First-principles data

DFT-PBEsol predicts that Ni4GeSi3 (space group R3, No. 146) (under biaxial strain of -0.5% in the (11-20) plane) has a calculated E_g of 0.0 eV.

DFT-PBE predicts that spinel Co2SiO4 has a lattice constant a of 8.157 Å, a ρ_calc of 5.138 g/cm³, a mean nearest-neighbour distance of 1.788 Å, a d_min(Co–first shell) of 2.101 Å and a d_max from Co to its first coordination shell of 2.101 Å. Experimentally, Co2SiO4 (Fd-3m) has a = 8.138 Å (γ (spinel), 300 K, X-ray diffraction) and a density of 5.17 g/cm³ (spinel).